Computed values

Within PBEsol+DMFT, rhombohedral Pb2ZrNbO6 in R3m, no. 160 is found to have a largest long-lived d-shell local moment in the paramagnetic state of 0.365 μ_B, a maximum instantaneous local moment of a d shell of 1.470 μ_B and a m*/m_band of 1.342. Within PBEsol+DMFT, orthorhombic MgTiAu4 in Cmmm, no. 65 is found to have a largest long-lived d-shell local moment in the paramagnetic state of 0.155 μ_B, a maximum instantaneous local moment of a d shell of 1.639 μ_B and a m*/m_band of 1.128. Within PBEsol+DMFT, orthorhombic Ba2Cu3S5 in Cmmm, no. 65 (+3% (001) biaxial strain, out-of-plane dimension fixed) is found to have a largest long-lived d-shell local moment in the paramagnetic state of 0.029 μ_B, a maximum instantaneous local moment of a d shell of 0.478 μ_B and a m*/m_band of 1.006. Within PBEsol+DMFT, tetragonal Sc3Pd2Zn in P4/mmm, no. 123 is found to have a largest long-lived d-shell local moment in the paramagnetic state of 0.000 μ_B, a maximum instantaneous local moment of a d shell of 0.737 μ_B and a m*/m_band of 1.004. Within PBEsol+DMFT, orthorhombic SrCuO2 in Cmcm, no. 63 ([010]–[001] shear strain: +3.6%) is found to have a largest long-lived d-shell local moment in the paramagnetic state of 0.793 μ_B and a maximum instantaneous local moment of a d shell of 0.922 μ_B. cubic CaMnCr4Se8 in F-43m, no. 216 (-0.5% [111] uniaxial strain) was studied in PBEsol+DMFT, where its largest long-lived d-shell local moment in the paramagnetic state equals 4.794 μ_B and its maximum instantaneous local moment of a d shell equals 4.817 μ_B. Within PBEsol+DMFT, 3R-MoSe2 in R3m (-3% uniaxial strain along [11-20]) is found to have a largest long-lived d-shell local moment in the paramagnetic state of 0.040 μ_B and a maximum instantaneous local moment of a d shell of 1.745 μ_B. Within PBEsol+DMFT, orthorhombic W2MoSi6 in C222, no. 21 is found to have a largest long-lived d-shell local moment in the paramagnetic state of 0.054 μ_B and a maximum instantaneous local moment of a d shell of 1.671 μ_B. Within PBEsol+DMFT, hexagonal TiZn2 in P-62m, no. 189 is found to have a largest long-lived d-shell local moment in the paramagnetic state of 0.305 μ_B, a maximum instantaneous local moment of a d shell of 1.767 μ_B and a m*/m_band of 1.270. Within PBEsol+DMFT, TaCo in Pm-3m (on the lattice of VCo) is found to have a largest long-lived d-shell local moment in the paramagnetic state of 0.393 μ_B, a maximum instantaneous local moment of a d shell of 1.451 μ_B and a m*/m_band of 1.449. LaNi2As2 in I4/mmm (+1.5% biaxial strain in the (001) plane, other dimensions held) was studied in PBEsol+DMFT, where its largest long-lived d-shell local moment in the paramagnetic state equals 0.051 μ_B, its maximum instantaneous local moment of a d shell equals 0.979 μ_B and its m*/m_band equals 1.204. Within PBEsol+DMFT, BaCrNiAs2 in I-4m2 (at 4 GPa) is found to have a largest long-lived d-shell local moment in the paramagnetic state of 1.954 μ_B, a maximum instantaneous local moment of a d shell of 2.772 μ_B and a m*/m_band of 3.534. Within PBEsol+DMFT, Heusler MnCo2Si in Fm-3m, no. 225 (biaxial ε∥ = -0.5%, (001) plane) is found to have a largest long-lived d-shell local moment in the paramagnetic state of 3.280 μ_B and a maximum instantaneous local moment of a d shell of 3.484 μ_B. TaNiSb in P63/mmc was studied in PBEsol+DMFT, where its largest long-lived d-shell local moment in the paramagnetic state equals 0.053 μ_B, its maximum instantaneous local moment of a d shell equals 0.968 μ_B and its m*/m_band equals 1.104. tetragonal Ta2Zr2Ru in I4/mmm, no. 139 (same cell size and shape as Ta2Nb2Ru) was studied in PBEsol+DMFT, where its largest long-lived d-shell local moment in the paramagnetic state equals 0.083 μ_B, its maximum instantaneous local moment of a d shell equals 1.504 μ_B and its m*/m_band equals 1.018. MoAs2 in P63/mmc (on the lattice of CrAs2) was studied in PBEsol+DMFT, where its largest long-lived d-shell local moment in the paramagnetic state equals 0.033 μ_B, its maximum instantaneous local moment of a d shell equals 1.727 μ_B and its m*/m_band equals 1.060. hexagonal YMo2B6 in P6/mmm, no. 191 was studied in PBEsol+DMFT, where its largest long-lived d-shell local moment in the paramagnetic state equals 0.240 μ_B, its maximum instantaneous local moment of a d shell equals 1.764 μ_B and its m*/m_band equals 1.182. Within PBEsol+DMFT, Co2Ni in P-3m1 is found to have a largest long-lived d-shell local moment in the paramagnetic state of 0.801 μ_B, a maximum instantaneous local moment of a d shell of 1.623 μ_B and a m*/m_band of 2.207. orthorhombic Ta2Ni in Fmmm, no. 69 was studied in PBEsol+DMFT, where its largest long-lived d-shell local moment in the paramagnetic state equals 0.064 μ_B, its maximum instantaneous local moment of a d shell equals 1.044 μ_B and its m*/m_band equals 1.093. Within PBEsol+DMFT, hexagonal FeB2 in P6/mmm, no. 191 (same cell size and shape as MoB2) is found to have a largest long-lived d-shell local moment in the paramagnetic state of 1.608 μ_B, a maximum instantaneous local moment of a d shell of 2.267 μ_B and a m*/m_band of 3.103. Within PBEsol+DMFT, cubic ZrV4W in F-43m, no. 216 (at a pressure of 6 GPa) is found to have a largest long-lived d-shell local moment in the paramagnetic state of 0.204 μ_B, a maximum instantaneous local moment of a d shell of 1.869 μ_B and a m*/m_band of 1.183. tetragonal CoZn3Te4 in P-42m, no. 111 was studied in PBEsol+DMFT, where its largest long-lived d-shell local moment in the paramagnetic state equals 2.793 μ_B and its maximum instantaneous local moment of a d shell equals 2.844 μ_B. Within PBEsol+DMFT, NbW3CN3 in P3m1 is found to have a largest long-lived d-shell local moment in the paramagnetic state of 0.063 μ_B, a maximum instantaneous local moment of a d shell of 1.620 μ_B and a m*/m_band of 1.009. hcp Mn in P6_3/mmc, no. 194 was studied in PBEsol+DMFT, where its largest long-lived d-shell local moment in the paramagnetic state equals 0.411 μ_B, its maximum instantaneous local moment of a d shell equals 2.076 μ_B and its m*/m_band equals 1.547. Within PBEsol+DMFT, tetragonal CoPt2Cu in P4/mmm, no. 123 is found to have a largest long-lived d-shell local moment in the paramagnetic state of 1.485 μ_B, a maximum instantaneous local moment of a d shell of 1.861 μ_B and a m*/m_band of 2.725. Within PBEsol+DMFT, PdCl3F in Cm is found to have a largest long-lived d-shell local moment in the paramagnetic state of 0.049 μ_B and a maximum instantaneous local moment of a d shell of 1.099 μ_B. Within PBEsol+DMFT, Sc3CoAl3Ga2 in P-62m is found to have a largest long-lived d-shell local moment in the paramagnetic state of 0.109 μ_B, a maximum instantaneous local moment of a d shell of 1.389 μ_B and a m*/m_band of 1.100. tetragonal CaCo2Ge2 in I4/mmm, no. 139 was studied in PBEsol+DMFT, where its largest long-lived d-shell local moment in the paramagnetic state equals 0.110 μ_B, its maximum instantaneous local moment of a d shell equals 1.392 μ_B and its m*/m_band equals 1.289. Within PBEsol+DMFT, orthorhombic ZrPtNiZn in Imm2, no. 44 is found to have a largest long-lived d-shell local moment in the paramagnetic state of 0.117 μ_B, a maximum instantaneous local moment of a d shell of 1.001 μ_B and a m*/m_band of 1.206. Within PBEsol+DMFT, orthorhombic Zr2TiV3O2 in Imm2, no. 44 is found to have a largest long-lived d-shell local moment in the paramagnetic state of 0.457 μ_B, a maximum instantaneous local moment of a d shell of 1.940 μ_B and a m*/m_band of 1.370. Within PBEsol+DMFT, anti-CdI2-type Ti2O in P-3m1 is found to have a largest long-lived d-shell local moment in the paramagnetic state of 0.082 μ_B, a maximum instantaneous local moment of a d shell of 1.575 μ_B and a m*/m_band of 1.222. Within PBEsol+DMFT, cubic CrCu3Se4 in P-43m, no. 215 (remark: doubtful: differences from other cells or methods may come from unequal k-meshes, smearings or other settings) is found to have a largest long-lived d-shell local moment in the paramagnetic state of 1.472 μ_B, a maximum instantaneous local moment of a d shell of 2.333 μ_B and a m*/m_band of 2.800.